Computed values

compound & symmetry & functional & result \\
\hline
intermetallic TaCu$_{2}$Co$_{3}$Al$_{3}$ & Amm2, orthorhombic & mBEEF & density of states within about 0.4 eV of the Fermi level 0.565 states/eV per atom \\
In$_{5}$AlAs$_{2}$Sb$_{4}$ & P1, triclinic & r²SCAN & lattice constant a 4.482 Å; lattice constant b 8.986 Å; lattice constant c 10.03 Å \\